Simulation summary

Crystal & Case & Method & Remark & Result \\
\hline
wurtzite ZnO with 50% Mg on the cation sublattice, the Mg atoms filling neighboring basal planes in turn & relaxed lattice, Zn24Mg24O48 simulation cell & r2SCAN+rVV10 & not checked against measurements & open-circuit longitudinal sound velocity along the c axis 7.10 km s⁻¹ \\
diamond (C) & Ti substitutional, chemical potentials referenced to the elemental phases & HSE06 & a hybrid suits this metal reservoir poorly; not checked against measurements & formation energy (EF = Eg/2) 8.87 eV; favored charge state for the Fermi level at the gap center 0.00 e; ΔEf(q = +1) with the Fermi energy at the VBM 8.86 eV; ΔEf(q = 0) with the Fermi energy at the VBM 8.87 eV; ΔEf(q = -1) with the Fermi energy at the VBM 12.99 eV \\